{"compound": "amorphous InGaZnO4 of low density (4.75 g/cm³)", "system": "O atom (bonded to 1 In, 1 Ga and 1 Zn at 1.85 to 2.11 Å), defect-free, quenched sample 2", "method": "r2SCAN with semicore states", "remark": "such values missed their lab check; a learned potential made the glass", "NQCC C_Q for ¹⁷O [MHz]": 5.20}
{"compound": "amorphous In-Ga-Zn oxide (In:Ga:Zn = 10:1:1)", "system": "O atom (bonded to 4 In; 3.67 Å from the defect) at interstitial H (charge +1; as a hydroxyl; nearest metals Ga at 2.4 Å, In at 2.6 Å, In at 2.9 Å, In at 3.1 Å and In at 3.3 Å)", "method": "HSE06 on r2SCAN geometries", "remark": "such values missed their lab check; a learned potential made the glass; includes a lasting rearrangement of the glass", "NQCC C_Q for ¹⁷O [MHz]": -3.06}
{"compound": "amorphous In-Ga-Zn oxide (In:Ga:Zn = 1:3:2)", "system": "O atom (bonded to 1 In and 2 Ga; 2.97 Å from the defect) at an O vacancy holding two H (charge +2; as one H on metal and a hydroxyl; the missing O was bonded to 2 In, 1 Ga and 1 Zn; nearest metals Ga at 1.7 Å, In at 2.2 Å, Zn at 2.6 Å, In at 2.7 Å and Ga at 3.7 Å)", "method": "r²SCAN", "remark": "such values missed their lab check; a learned potential made the glass", "NQCC C_Q for ¹⁷O [MHz]": 4.06, "electric field gradient asymmetry parameter": 0.14}
{"compound": "amorphous In-Zn oxide (In:Zn = 1:1)", "system": "O atom (bonded to 3 In and 1 Zn at 2.05 to 2.39 Å), defect-free, quenched sample 4", "method": "r²SCAN", "remark": "such values missed their lab check; a learned potential made the glass", "NQCC C_Q for ¹⁷O [MHz]": 2.49, "electric field gradient asymmetry parameter": 0.25}
{"compound": "amorphous form of In2O3", "system": "O atom (bonded to 3 In; 2.86 Å from the defect) at interstitial H (charge -1; as H on metal; nearest metals In at 1.8 Å, In at 2.0 Å, In at 2.8 Å, In at 3.2 Å and In at 3.3 Å)", "method": "HSE06 on r2SCAN geometries", "remark": "such values missed their lab check; a learned potential made the glass; usually not the lowest form at this charge; the sign means little, as η is near 1", "NQCC C_Q for ¹⁷O [MHz]": 6.10}
{"compound": "amorphous In-Ga-Zn oxide (In:Ga:Zn = 2:2:1)", "system": "O atom (bonded to 3 In and 1 Zn; 3.46 Å from the defect) at interstitial H (charge -1; as H on metal; nearest metals In at 1.8 Å, Ga at 1.9 Å, Zn at 3.3 Å, In at 3.4 Å and In at 3.4 Å)", "method": "HSE06 on r2SCAN geometries", "remark": "such values missed their lab check; a learned potential made the glass; usually not the lowest form at this charge; includes a lasting rearrangement of the glass", "NQCC C_Q for ¹⁷O [MHz]": 2.64}
{"compound": "amorphous phase of In-Ga-Zn-O with 3:1:2 cation stoichiometry", "system": "O atom (bonded to 1 In, 2 Ga and 1 Zn; to 2 In and 2 Zn without the defect; 2.40 Å from the defect) at interstitial H (charge -1; as H on metal; nearest metals Zn at 1.8 Å, In at 1.9 Å, Zn at 2.5 Å, In at 2.7 Å and Ga at 3.3 Å)", "method": "HSE06 on r2SCAN geometries", "remark": "such values missed their lab check; a learned potential made the glass; usually not the lowest form at this charge; includes a lasting rearrangement of the glass; the sign means little, as η is near 1", "NQCC C_Q for ¹⁷O [MHz]": -1.69}
{"compound": "a-Ga-Zn-O (cation ratio Ga:Zn = 5:1)", "system": "O atom (bonded to 2 Ga and 2 Zn; to 2 Ga and 1 Zn without the defect; 3.70 Å from the defect) at an O vacancy holding one H (charge -1; as H on metal; the missing O was bonded to 2 Ga and 1 Zn; nearest metals Ga at 1.2 Å, Ga at 1.8 Å, Zn at 2.5 Å, Ga at 3.3 Å and Ga at 3.3 Å)", "method": "r²SCAN", "remark": "such values missed their lab check; a learned potential made the glass; metals trap two of the electrons, and in HSE06 such forms are almost never as stable as charge +1", "NQCC C_Q for ¹⁷O [MHz]": -2.33, "electric field gradient asymmetry parameter": 0.71}
{"compound": "amorphous phase of In-Ga-Zn-O with 4:2:3 cation stoichiometry", "system": "O atom (bonded to 4 In at 2.11 to 2.42 Å), defect-free quenched configuration #6", "method": "r²SCAN", "remark": "such values missed their lab check; a learned potential made the glass", "NQCC C_Q for ¹⁷O [MHz]": -2.70, "electric field gradient asymmetry parameter": 0.17}
{"compound": "amorphous In-Zn oxide (In:Zn = 5:1)", "system": "O atom (bonded to 4 In at 2.13 to 2.27 Å), defect-free, quenched sample 1", "method": "r2SCAN with semicore states", "remark": "such values missed their lab check; a learned potential made the glass", "NQCC C_Q for ¹⁷O [MHz]": 4.73}
{"compound": "amorphous phase of In-Ga-Zn-O with 2:1:1 cation stoichiometry", "system": "O atom (bonded to 2 In, 1 Ga and 1 Zn; 2.76 Å from the defect) at interstitial H (charge -1; as a hydroxyl; nearest metals In at 2.5 Å, Zn at 2.5 Å, In at 2.6 Å, In at 2.6 Å and Zn at 2.7 Å)", "method": "r²SCAN", "remark": "such values missed their lab check; a learned potential made the glass; metals trap two of the electrons, and in HSE06 such forms are almost never as stable as charge +1", "NQCC C_Q for ¹⁷O [MHz]": 4.25, "electric field gradient asymmetry parameter": 0.66}
{"compound": "amorphous In-Ga-Zn oxide (In:Ga:Zn = 5:1:6)", "system": "O atom (bonded to 1 In and 3 Zn; 3.90 Å from the defect) at an O vacancy holding one H (charge -1; as H on metal; the missing O was bonded to 4 In; nearest metals In at 1.7 Å, In at 2.2 Å, In at 2.3 Å, In at 2.6 Å and In at 3.7 Å)", "method": "r²SCAN", "remark": "such values missed their lab check; a learned potential made the glass; it may ionize in a larger cell; metals trap two of the electrons, and in HSE06 such forms are almost never as stable as charge +1; the sign means little, as η is near 1", "NQCC C_Q for ¹⁷O [MHz]": -1.99, "electric field gradient asymmetry parameter": 1}
{"compound": "a-In-Zn-O (cation ratio In:Zn = 1:3)", "system": "O atom (bonded to 4 Zn; 3.74 Å from the defect) at interstitial H (charge -1; as a hydroxyl; nearest metals In at 2.4 Å, Zn at 2.5 Å, Zn at 2.6 Å, Zn at 2.8 Å and Zn at 2.9 Å)", "method": "r²SCAN", "remark": "such values missed their lab check; a learned potential made the glass; it may ionize in a larger cell; metals trap two of the electrons, and in HSE06 such forms are almost never as stable as charge +1; includes a lasting rearrangement of the glass", "NQCC C_Q for ¹⁷O [MHz]": -2.30, "electric field gradient asymmetry parameter": 0.76}
{"compound": "amorphous In-Ga-Zn oxide (In:Ga:Zn = 1:2:1)", "system": "O atom (bonded to 1 In and 2 Ga; 2.92 Å from the defect) at an O vacancy (charge 0; the missing O was bonded to 1 In, 2 Ga and 1 Zn; nearest metals Ga at 1.6 Å, In at 1.6 Å, Zn at 1.9 Å, Ga at 3.2 Å and Ga at 3.2 Å)", "method": "HSE06 on r2SCAN geometries", "remark": "such values missed their lab check; a learned potential made the glass; includes a lasting rearrangement of the glass", "NQCC C_Q for ¹⁷O [MHz]": 5.45}
{"compound": "amorphous In-Ga-Zn oxide (In:Ga:Zn = 1:1:4)", "system": "O atom (bonded to 4 Zn; 2.61 Å from the defect) at interstitial H (charge -1; as H on metal; nearest metals Ga at 1.6 Å, Zn at 2.6 Å, Zn at 2.9 Å, Zn at 3.0 Å and Zn at 3.0 Å)", "method": "LAK on r2SCAN geometries", "remark": "such values missed their lab check; a learned potential made the glass; usually not the lowest form at this charge; the sign means little, as η is near 1", "NQCC C_Q for ¹⁷O [MHz]": 2.69}
{"compound": "amorphous In-Ga oxide (In:Ga = 1:1)", "system": "O atom (bonded to 2 In and 1 Ga; 3.74 Å from the defect) at an O vacancy (charge +2; the missing O was bonded to 1 In and 2 Ga; nearest metals Ga at 1.7 Å, Ga at 1.8 Å, In at 2.1 Å, Ga at 3.0 Å and Ga at 3.2 Å)", "method": "LAK on r2SCAN geometries", "remark": "such values missed their lab check; a learned potential made the glass", "NQCC C_Q for ¹⁷O [MHz]": 3.48}
{"compound": "amorphous phase of In-Ga-Zn-O with 5:1:3 cation stoichiometry", "system": "O atom (bonded to 3 In and 1 Zn; 3.74 Å from the defect) at interstitial H (charge +1; as a hydroxyl; nearest metals In at 2.5 Å, In at 2.7 Å, Zn at 2.8 Å, In at 2.9 Å and In at 3.0 Å)", "method": "HSE06 on r2SCAN geometries", "remark": "such values missed their lab check; a learned potential made the glass", "NQCC C_Q for ¹⁷O [MHz]": -2.01}